| compound | symmetry | system | theory | result |
|---|---|---|---|---|
| KHF2 | R-3m | - | DFT-LDA | arithmetic mean of the Voigt and Reuss shear moduli 4.13 GPa; Hill-averaged Young's modulus 11.90 GPa; ν_VRH 0.442; longitudinal sound speed in the polycrystalline material 4.360 km s⁻¹; transverse acoustic velocity v_T in polycrystalline form 1.408 km s⁻¹ |
| YAuAg | I4mm | - | MACE-MPA-0 (machine-learned potential) | arithmetic mean of the Voigt and Reuss shear moduli 34.59 GPa; Hill-averaged Young's modulus 91.35 GPa; stiffness matrix element C11 110.1 GPa; stiffness matrix element C12 66.18 GPa; stiffness matrix element C13 63.86 GPa; stiffness matrix element C33 167.0 GPa |
| BeAg₂GeS₄ | I-42m | cell parameters taken from BeAg₂SnS₄ | DFT (PBEsol) | arithmetic mean of the Voigt and Reuss shear moduli 26.48 GPa; Hill-averaged Young's modulus 68.53 GPa; stiffness matrix element C11 73.43 GPa; stiffness matrix element C12 40.35 GPa; stiffness matrix element C13 45.94 GPa |
| CaAu₄In₂Sn | R-3m | - | PET-OMat-S (machine-learned potential) | arithmetic mean of the Voigt and Reuss shear moduli 7.54 GPa; Hill-averaged Young's modulus 21.69 GPa; stiffness matrix element C11 70.37 GPa; stiffness matrix element C12 53.42 GPa; stiffness matrix element C13 54.30 GPa; stiffness matrix element C33 70.82 GPa |